trigonal InAl₂P₂As [P3m1], substitutional Cd on the In site (Cd_In), dopant: Cd, 25% by LAK (remark: doubtful: the moment doesn't fit the electron count, so bands are partly filled on this k-mesh) → net spin magnetisation per cell 0.556 Bohr magnetons, largest on-site spin moment 0.093 Bohr magnetons